Calculated properties

LiYPdSn in F-43m, No. 216 by mBJ => theoretical mBJ band gap indirectness (E_dir − E_g) 0.55 eV
Lu2CdTe4 in Fd-3m, No. 227 by mBJ => theoretical mBJ band gap indirectness (E_dir − E_g) 0.00 eV
CsPb2S2F in Cm by mBJ => theoretical mBJ band gap indirectness (E_dir − E_g) 0.00 eV